Simulation summary

* Ga7N2P5 (I-4m2, #119): PBEsol volume 17.3 Å³ per atom
* LiSmPd2P2 (P-3m1, #164): PET-OMat-S (machine-learned potential) volume 16.5 Å³ per atom